Relaxed structures from a DFT study of Cr on Ga's site at the As core of the Lomer edge dislocation in GaAs (F-43m)

They can include metastable forms and reference structures, such as a clean host or a free molecule. Learned potentials proposed many of the starting structures, and made any amorphous part.

The defect in the dipole's cell (As280CrGa279, net moment 3.5 μB), relaxed in r2SCAN:
560
Lattice="19.9079 -20.1493 -2.0116 19.9108 20.1493 1.9971 0 0 16.0337" pbc="T T T"
Ga 19.956 -17.999 -0.009
As 22.049 -16.562 -0.01
As 18.084 -16.499 -0.009
Ga 24.438 -12.285 -0.012
Ga 20.448 -12.246 -0.01
Ga 16.55 -12.142 -0.008
Ga 12.633 -11.979 -0.006
As 26.513 -10.889 -0.012
As 18.536 -10.753 -0.009
As 22.46 -10.811 -0.01
As 10.617 -10.672 -0.005
As 14.64 -10.677 -0.008
Ga 8.626 -6.674 -0.002
Ga 12.601 -6.675 -0.007
Ga 16.506 -6.564 -0.008
Ga 20.378 -6.476 -0.009
Ga 24.395 -6.462 -0.009
Ga 28.493 -6.384 -0.014
Ga 32.559 -6.384 -0.013
As 10.615 -5.364 -0.004
As 6.721 -5.225 -0.002
As 14.508 -5.225 -0.006
As 18.361 -5.037 -0.007
As 22.323 -5.026 -0.007
As 26.367 -4.973 0.002
As 34.685 -4.974 0.001
Ga 9.394 -1.241 -0.004
Ga 11.828 -1.243 -0.003
Ga 5.551 -0.822 -0.002
Ga 15.674 -0.822 -0.006
Ga 1.544 -0.74 -0.002
Ga 19.687 -0.74 -0.007
Ga 23.718 -0.693 -0.007
Ga 37.336 -0.693 -0.012
Ga 27.762 -0.611 0.016
Ga 33.294 -0.609 0.016
As 30.525 -4.898 0.072
As 19.564 -19.397 1.997
Ga 18.299 -15.089 1.997
Ga 22.263 -15.14 1.995
As 20.335 -13.668 1.995
As 24.35 -13.739 1.993
As 16.476 -13.518 1.997
Ga 18.539 -9.36 1.996
Ga 22.466 -9.364 1.994
Ga 26.508 -9.397 1.993
Ga 10.616 -9.33 1.999
Ga 14.633 -9.332 1.996
As 8.606 -8.015 2.002
As 12.627 -8.016 1.997
As 16.584 -7.932 1.997
As 20.477 -7.9 1.995
As 24.471 -7.929 1.994
As 28.509 -7.887 1.993
Ga 10.61 -4.033 2
Ga 6.839 -3.864 2.003
Ga 14.385 -3.864 1.997
Ga 18.156 -3.625 1.996
Ga 22.117 -3.592 1.995
Ga 26.204 -3.482 1.993
Ga 34.851 -3.483 1.993
Cr 30.53 -3.243 1.993
As 8.788 -2.516 1.999
As 12.437 -2.518 2.003
As 5.12 -2.213 2.002
As 16.108 -2.213 1.999
As 20.037 -2.144 1.997
As 24.028 -2.111 1.995
As 37.024 -2.112 1.99
As 28.157 -1.992 1.992
As 32.9 -1.99 1.993
Ga 8.186 1.909 2
Ga 13.04 1.907 2.001
Ga 4.058 2.1 2.002
Ga 17.171 2.098 1.999
Ga 21.185 2.15 1.997
Ga 25.114 2.22 1.996
Ga 35.94 2.221 1.989
Ga 28.795 2.678 1.993
Ga 32.254 2.672 1.992
As 10.615 3.104 2.001
As 6.244 3.466 2
As 14.986 3.462 2.002
As 19.091 3.584 2
As 23.057 3.649 1.998
As 26.771 3.934 1.995
As 34.278 3.93 1.991
As 30.526 4.278 1.993
Ga 8.603 7.718 2
Ga 12.631 7.717 2
Ga 16.703 7.862 2
Ga 20.693 7.901 1.999
Ga 24.592 8.009 1.997
Ga 28.51 8.17 1.994
As 10.617 9.238 2
As 14.629 9.26 2
As 18.681 9.335 2
As 22.605 9.395 1.998
As 26.503 9.473 1.996
Ga 24.635 13.585 1.997
Ga 16.749 13.686 2.002
Ga 20.764 13.673 1.998
As 18.819 15.122 2
As 22.78 15.111 1.997
As 30.528 -4.899 3.915
Ga 19.954 -18 4.001
As 22.047 -16.563 3.999
As 18.082 -16.5 4.003
Ga 24.437 -12.285 3.998
Ga 20.448 -12.247 4
Ga 16.55 -12.142 4.001
Ga 12.633 -11.979 4.002
As 26.513 -10.889 3.998
As 18.535 -10.753 4
As 22.459 -10.811 3.998
As 10.617 -10.672 4.004
As 14.64 -10.677 4.001
Ga 8.626 -6.674 4.006
Ga 12.601 -6.674 4.001
Ga 16.506 -6.563 4.001
Ga 20.378 -6.475 4
Ga 24.396 -6.462 3.996
Ga 28.494 -6.384 4
Ga 32.56 -6.385 4.001
As 10.616 -5.364 4.004
As 6.721 -5.225 4.006
As 14.508 -5.224 4.003
As 18.361 -5.037 4
As 22.324 -5.026 3.997
As 26.368 -4.973 3.985
As 34.685 -4.974 3.984
Ga 9.395 -1.241 4.005
Ga 11.828 -1.243 4.006
Ga 5.552 -0.822 4.006
Ga 15.674 -0.822 4.003
Ga 1.545 -0.74 4.008
Ga 19.687 -0.74 4.002
Ga 23.718 -0.693 3.998
Ga 37.336 -0.693 3.992
Ga 27.764 -0.612 3.969
Ga 33.296 -0.609 3.97
As 7.748 0.526 4.004
As 13.479 0.524 4.007
As 3.68 0.697 4.006
As 17.55 0.695 4.004
As 21.577 0.752 4.002
As 25.594 0.844 4.006
As 35.462 0.845 4
As 29.275 1.334 3.994
As 31.771 1.328 3.993
Ga 10.616 4.634 4.005
Ga 6.407 4.91 4.005
Ga 14.823 4.907 4.006
Ga 18.877 5.007 4.004
Ga 22.843 5.06 4.003
Ga 26.679 5.305 3.999
Ga 34.373 5.302 3.994
Ga 30.527 5.575 3.997
As 8.583 6.211 4.005
As 12.649 6.21 4.005
As 16.79 6.407 4.006
As 20.806 6.479 4.005
As 24.664 6.633 4.001
As 28.517 6.838 3.999
As 32.537 6.838 3.996
Ga 10.618 10.747 4.005
Ga 14.636 10.752 4.005
Ga 18.677 10.783 4.004
Ga 22.603 10.789 4.002
Ga 26.509 10.817 4.001
As 16.672 12.219 4.004
As 20.664 12.248 4.003
As 24.558 12.216 4.001
As 12.634 12.261 4.005
Ga 22.983 16.524 4.001
Ga 19.027 16.557 4.002
As 21.105 18.005 4
Ga 30.529 -3.4 5.932
As 19.55 -19.402 6.004
Ga 18.298 -15.091 6.007
Ga 22.261 -15.141 6.004
As 20.333 -13.668 6.004
As 24.349 -13.74 6.002
As 16.476 -13.518 6.005
Ga 18.539 -9.36 6.004
Ga 22.465 -9.365 6.002
Ga 26.505 -9.399 6.004
Ga 10.616 -9.33 6.008
Ga 14.633 -9.332 6.005
As 8.606 -8.015 6.011
As 12.627 -8.015 6.006
As 16.584 -7.932 6.005
As 20.477 -7.9 6.004
As 24.471 -7.928 6
As 28.508 -7.888 6.001
Ga 10.61 -4.033 6.008
Ga 6.836 -3.864 6.011
Ga 14.388 -3.863 6.006
Ga 18.166 -3.625 6.004
Ga 22.139 -3.594 6.001
Ga 26.234 -3.522 5.989
Ga 34.821 -3.523 5.987
As 8.786 -2.517 6.007
As 12.439 -2.518 6.011
As 5.114 -2.214 6.01
As 16.114 -2.214 6.007
As 20.052 -2.146 6.004
As 24.063 -2.115 6
As 36.989 -2.115 5.994
As 28.223 -2.018 5.976
As 32.832 -2.018 5.974
Ga 8.185 1.908 6.009
Ga 13.041 1.907 6.01
Ga 4.056 2.099 6.011
Ga 17.173 2.097 6.008
Ga 21.187 2.148 6.007
Ga 25.116 2.216 6.009
Ga 35.938 2.217 6.003
Ga 28.792 2.677 5.991
Ga 32.257 2.673 5.989
As 10.615 3.104 6.01
As 6.243 3.465 6.009
As 14.987 3.461 6.011
As 19.093 3.583 6.009
As 23.06 3.647 6.01
As 26.77 3.934 6.003
As 34.28 3.931 5.999
As 30.526 4.276 6
Ga 8.603 7.718 6.01
Ga 12.631 7.717 6.01
Ga 16.703 7.862 6.01
Ga 20.694 7.901 6.009
Ga 24.592 8.008 6.005
Ga 28.51 8.171 6.003
As 10.617 9.238 6.01
As 14.629 9.26 6.01
As 18.682 9.335 6.009
As 22.606 9.395 6.007
As 26.503 9.473 6.005
Ga 24.635 13.585 6.006
Ga 16.749 13.686 6.006
Ga 20.764 13.673 6.007
As 18.819 15.122 6.004
As 22.78 15.111 6.005
Ga 19.947 -18.004 8.008
As 22.042 -16.566 8.006
As 18.071 -16.509 8.008
Ga 24.436 -12.286 8.007
Ga 20.448 -12.246 8.007
Ga 16.549 -12.142 8.009
Ga 12.633 -11.978 8.011
As 26.513 -10.889 8.008
As 18.535 -10.753 8.009
As 22.46 -10.81 8.006
As 10.617 -10.671 8.012
As 14.64 -10.677 8.009
Ga 8.626 -6.673 8.015
Ga 12.601 -6.674 8.01
Ga 16.507 -6.563 8.009
Ga 20.38 -6.475 8.007
Ga 24.39 -6.468 8.004
Ga 28.474 -6.384 7.999
Ga 32.579 -6.384 7.999
As 10.615 -5.364 8.013
As 6.72 -5.224 8.015
As 14.509 -5.224 8.011
As 18.363 -5.036 8.009
As 22.327 -5.026 8.007
As 26.364 -4.973 8.001
As 34.688 -4.975 8
As 30.527 -4.856 7.987
Ga 9.394 -1.241 8.013
Ga 11.829 -1.243 8.014
Ga 5.546 -0.823 8.014
Ga 15.679 -0.823 8.011
Ga 1.534 -0.742 8.015
Ga 19.698 -0.742 8.009
Ga 23.738 -0.7 8.005
Ga 37.315 -0.7 7.999
Ga 27.833 -0.634 7.992
Ga 33.224 -0.633 7.99
As 7.745 0.525 8.012
As 13.482 0.523 8.015
As 3.673 0.695 8.014
As 17.557 0.693 8.012
As 21.591 0.747 8.009
As 25.628 0.821 8.006
As 35.426 0.821 7.999
As 29.28 1.345 8.002
As 31.768 1.341 8.001
Ga 10.616 4.633 8.014
Ga 6.406 4.909 8.014
Ga 14.825 4.906 8.015
Ga 18.878 5.006 8.014
Ga 22.845 5.057 8.014
Ga 26.681 5.305 8.006
Ga 34.372 5.303 8.003
Ga 30.527 5.573 8.005
As 8.583 6.21 8.014
As 12.649 6.209 8.014
As 16.791 6.406 8.015
As 20.808 6.478 8.014
As 24.665 6.632 8.01
As 28.518 6.838 8.007
As 32.535 6.838 8.004
Ga 10.618 10.744 8.015
Ga 14.639 10.749 8.016
Ga 18.677 10.783 8.012
Ga 22.603 10.789 8.011
Ga 26.509 10.818 8.009
As 16.673 12.22 8.01
As 20.664 12.248 8.011
As 24.558 12.217 8.01
As 12.636 12.26 8.013
Ga 22.974 16.524 8.009
Ga 19.005 16.555 8.007
As 21.089 18.003 8.007
As 19.55 -19.402 10.013
Ga 18.297 -15.091 10.009
Ga 22.26 -15.142 10.01
As 20.333 -13.669 10.009
As 24.348 -13.741 10.009
As 16.475 -13.519 10.013
Ga 18.539 -9.36 10.012
Ga 22.465 -9.365 10.011
Ga 26.507 -9.394 10.01
Ga 10.616 -9.33 10.017
Ga 14.633 -9.331 10.013
As 8.606 -8.015 10.019
As 12.627 -8.015 10.014
As 16.584 -7.932 10.013
As 20.478 -7.899 10.012
As 24.471 -7.927 10.011
As 28.516 -7.875 10.01
Ga 10.61 -4.033 10.017
Ga 6.836 -3.863 10.02
Ga 14.389 -3.863 10.014
Ga 18.168 -3.625 10.013
Ga 22.142 -3.596 10.012
Ga 26.234 -3.525 10.011
Ga 34.821 -3.526 10.009
Ga 30.528 -3.37 10.01
As 8.786 -2.516 10.016
As 12.439 -2.518 10.02
As 5.112 -2.215 10.019
As 16.115 -2.214 10.016
As 20.055 -2.146 10.014
As 24.068 -2.116 10.012
As 36.984 -2.116 10.007
As 28.23 -2.023 10.01
As 32.824 -2.024 10.009
Ga 8.183 1.907 10.017
Ga 13.042 1.906 10.018
Ga 4.052 2.097 10.019
Ga 17.177 2.096 10.016
Ga 21.194 2.145 10.014
Ga 25.133 2.201 10.013
Ga 35.921 2.202 10.006
Ga 28.792 2.677 10.01
Ga 32.258 2.673 10.009
As 10.615 3.102 10.017
As 6.24 3.463 10.017
As 14.989 3.46 10.019
As 19.097 3.581 10.017
As 23.07 3.639 10.015
As 26.771 3.934 10.011
As 34.279 3.931 10.008
As 30.526 4.275 10.009
Ga 8.602 7.716 10.018
Ga 12.631 7.716 10.019
Ga 16.704 7.861 10.019
Ga 20.693 7.902 10.016
Ga 24.593 8.009 10.014
Ga 28.511 8.171 10.011
As 10.617 9.238 10.018
As 14.629 9.259 10.019
As 18.681 9.336 10.017
As 22.606 9.395 10.015
As 26.504 9.473 10.013
Ga 24.634 13.586 10.014
Ga 16.754 13.68 10.014
Ga 20.763 13.673 10.015
As 18.816 15.123 10.013
As 22.778 15.111 10.013
Ga 19.953 -18.001 12.015
As 22.047 -16.564 12.014
As 18.082 -16.501 12.012
Ga 24.436 -12.286 12.012
Ga 20.448 -12.247 12.014
Ga 16.549 -12.142 12.017
Ga 12.633 -11.979 12.019
As 26.512 -10.889 12.012
As 18.535 -10.754 12.016
As 22.459 -10.811 12.014
As 10.617 -10.672 12.02
As 14.64 -10.677 12.017
Ga 8.626 -6.673 12.023
Ga 12.601 -6.674 12.018
Ga 16.507 -6.563 12.017
Ga 20.38 -6.475 12.016
Ga 24.39 -6.468 12.017
Ga 28.474 -6.384 12.021
Ga 32.579 -6.384 12.021
As 10.615 -5.364 12.021
As 6.72 -5.225 12.023
As 14.509 -5.224 12.019
As 18.363 -5.036 12.018
As 22.327 -5.026 12.018
As 26.364 -4.974 12.02
As 34.688 -4.975 12.018
As 30.527 -4.856 12.032
Ga 9.394 -1.241 12.021
Ga 11.828 -1.243 12.022
Ga 5.546 -0.823 12.023
Ga 15.679 -0.823 12.02
Ga 1.534 -0.742 12.024
Ga 19.697 -0.742 12.019
Ga 23.738 -0.7 12.02
Ga 37.315 -0.7 12.014
Ga 27.832 -0.634 12.029
Ga 33.224 -0.633 12.027
As 7.745 0.525 12.021
As 13.482 0.522 12.023
As 3.673 0.695 12.023
As 17.557 0.693 12.02
As 21.591 0.747 12.019
As 25.628 0.821 12.02
As 35.426 0.821 12.013
As 29.28 1.345 12.018
As 31.767 1.341 12.017
Ga 10.616 4.631 12.021
Ga 6.405 4.908 12.021
Ga 14.825 4.905 12.022
Ga 18.879 5.005 12.02
Ga 22.845 5.057 12.016
Ga 26.681 5.305 12.016
Ga 34.371 5.302 12.013
Ga 30.527 5.573 12.014
As 8.582 6.208 12.021
As 12.65 6.208 12.021
As 16.792 6.404 12.022
As 20.808 6.478 12.019
As 24.665 6.632 12.017
As 28.518 6.838 12.014
As 32.535 6.838 12.012
Ga 10.618 10.745 12.022
Ga 14.637 10.754 12.021
Ga 18.677 10.782 12.021
Ga 22.602 10.789 12.019
Ga 26.509 10.818 12.017
As 16.672 12.221 12.021
As 20.663 12.249 12.019
As 24.558 12.217 12.018
As 12.628 12.273 12.022
Ga 22.971 16.524 12.018
Ga 19.001 16.553 12.019
As 21.086 18.002 12.017
As 19.564 -19.397 14.02
Ga 18.299 -15.089 14.019
Ga 22.263 -15.14 14.018
As 20.335 -13.668 14.018
As 24.35 -13.739 14.017
As 16.476 -13.518 14.021
Ga 18.539 -9.36 14.02
Ga 22.465 -9.365 14.019
Ga 26.504 -9.399 14.016
Ga 10.616 -9.331 14.025
Ga 14.633 -9.332 14.021
As 8.606 -8.016 14.027
As 12.627 -8.016 14.022
As 16.584 -7.932 14.021
As 20.477 -7.9 14.02
As 24.47 -7.928 14.021
As 28.508 -7.889 14.018
Ga 10.61 -4.033 14.025
Ga 6.836 -3.864 14.028
Ga 14.388 -3.863 14.023
Ga 18.166 -3.625 14.022
Ga 22.139 -3.594 14.024
Ga 26.234 -3.522 14.032
Ga 34.821 -3.523 14.031
As 8.786 -2.517 14.024
As 12.439 -2.518 14.028
As 5.114 -2.214 14.027
As 16.114 -2.214 14.024
As 20.052 -2.146 14.023
As 24.063 -2.115 14.025
As 36.988 -2.116 14.02
As 28.223 -2.018 14.045
As 32.832 -2.018 14.044
Ga 8.184 1.908 14.025
Ga 13.04 1.906 14.026
Ga 4.056 2.099 14.026
Ga 17.173 2.097 14.023
Ga 21.187 2.148 14.021
Ga 25.116 2.216 14.016
Ga 35.937 2.217 14.01
Ga 28.792 2.678 14.029
Ga 32.257 2.672 14.029
As 10.615 3.103 14.025
As 6.242 3.464 14.025
As 14.987 3.46 14.027
As 19.093 3.583 14.025
As 23.059 3.648 14.019
As 26.769 3.934 14.019
As 34.28 3.931 14.016
As 30.526 4.276 14.018
Ga 8.602 7.716 14.024
Ga 12.631 7.716 14.024
Ga 16.704 7.861 14.024
Ga 20.694 7.9 14.023
Ga 24.592 8.008 14.021
Ga 28.51 8.171 14.019
As 10.617 9.238 14.025
As 14.629 9.259 14.024
As 18.682 9.335 14.025
As 22.606 9.395 14.022
As 26.503 9.473 14.021
Ga 24.634 13.585 14.022
Ga 16.754 13.68 14.027
Ga 20.763 13.673 14.024
As 18.816 15.123 14.024
As 22.778 15.111 14.022
Ga 30.528 -3.4 14.088
As 7.748 0.526 16.029
As 13.479 0.524 16.032
As 3.68 0.697 16.031
As 17.55 0.695 16.028
As 21.577 0.751 16.026
As 25.593 0.845 16.019
As 35.461 0.844 16.013
As 29.274 1.334 16.026
As 31.77 1.327 16.025
Ga 10.616 4.633 16.029
Ga 6.407 4.909 16.029
Ga 14.824 4.906 16.03
Ga 18.877 5.007 16.028
Ga 22.843 5.059 16.026
Ga 26.679 5.305 16.024
Ga 34.373 5.302 16.021
Ga 30.527 5.575 16.022
As 8.583 6.21 16.029
As 12.649 6.21 16.029
As 16.79 6.407 16.03
As 20.806 6.479 16.028
As 24.664 6.633 16.026
As 28.517 6.838 16.023
As 32.536 6.838 16.02
Ga 10.618 10.744 16.028
Ga 14.639 10.75 16.027
Ga 18.677 10.782 16.03
Ga 22.603 10.788 16.027
Ga 26.509 10.817 16.025
As 16.673 12.219 16.031
As 20.664 12.248 16.027
As 24.558 12.216 16.026
As 12.635 12.261 16.03
Ga 22.974 16.524 16.027
Ga 19.005 16.554 16.03
As 21.089 18.003 16.026
